rVV10 predicts that SnTaSTe₃ (P3m1, no. 156) has an E_form of -0.3 eV atom⁻¹.

r2SCAN predicts that Ba₄SiF₄ (C2/m, no. 12) (remark: doubtful: it includes the strain energy of another functional's geometry) has an E_form of -2.7 eV atom⁻¹.

LDA gives PtAg₂Au₂ (Cm, no. 8) (remark: doubtful: it includes the strain energy of another functional's geometry) an E_form of 0.0 eV atom⁻¹.

PET-OMat-S (machine-learned potential) predicts that Li3Cu3P2S8 (P1) has an E_form of -0.6 eV atom⁻¹.